Calculated properties

## Si (100) [Fd3̄m]/La₂Si₂O₇ (011) [P2₁/c] interface, coincidence cell 2
r2SCAN+rVV10 results
separation work: 0.965 J/m2
shortest interatomic distance across the interface: 1.72 Å
interface dipole barrier: 2.78 eV

## KCl (100) [Fm3̄m]/SnSe (010) [Cmcm] interface
r2SCAN+rVV10 results
separation work: 0.315 J/m2
shortest interatomic distance across the interface: 3.39 Å
interface dipole barrier: -0.375 eV

## Lu₄Nb₅Mo₃Ga₆C₆ [Cm]
PBEsol results
calculated density: 9.00 g/cm^3
signed distance to the hull of all other phases (positive above): 66 meV atom⁻¹
DOS at the Fermi level: 0.44 per eV per atom

## Ca (100) [Fm3̄m]/BaO (100) [Fm3̄m] interface
r2SCAN+rVV10 with HSE06 band edges results
remark: this method failed a lab check: a barrier's change between two metals on one substrate
n-SBH: 0.0498 eV
p-SBH: 3.18 eV

## Fm-3m Cu(110) on P63mc CdBr2(0001) [4H polytype], fit 2
r2SCAN+rVV10 results
shortest interatomic distance across the interface: 2.54 Å
interface dipole barrier: 0.558 eV

## MoTe2 on Mo0.5W0.5Se2
HSE06 with r2SCAN's spin-orbit shift results
calculated energy gap of Mo₀.₅W₀.₅Se₂: 1.76 eV
calculated energy gap of MoTe₂: 1.37 eV

## CsScHf₃Zr₈N₁₆ [P3̄m1]
r2SCAN results
calculated density: 5.17 g/cm^3
signed distance to the hull of all other phases (positive above): 154 meV atom⁻¹
E_coh per atom: 6.65 eV per atom

## Fm-3m Mg2Si(110) on R-3m RbLaO2(10-14)
r2SCAN+rVV10 results
separation work: 0.829 J/m2
shortest interatomic distance across the interface: 1.95 Å
interface dipole barrier: 2.68 eV

## Ge/GaAs0.6875Sb0.3125 on GaAs0.75Sb0.25(110)
HSE06 + SOC results
valence-band edge of Ge above that of GaAs₀.₆₈₇₅Sb₀.₃₁₂₅: 0.308 eV
calculated energy gap of Ge: 0.312 eV
calculated energy gap of GaAs₀.₆₈₇₅Sb₀.₃₁₂₅: 0.848 eV

## Pm-3m RuAl(110) on Fm-3m NaCl(100), fit 2
r2SCAN+rVV10 results
shortest interatomic distance across the interface: 2.78 Å
interface dipole barrier: 1.53 eV

## ScNbGaC [P6̄m2]
r2SCAN results
volume: 15.4 A^3/atom

## Y₂O₃ (110) [Ia3̄]/Bi₄Si₃O₁₂ (110) [I4̄3d] heterointerface
r2SCAN+rVV10 with HSE06 band edges results
valence-band edge of Y₂O₃ above that of Bi₄Si₃O₁₂: 0.126 eV
conduction-band edge of Y₂O₃ above that of Bi₄Si₃O₁₂: 0.969 eV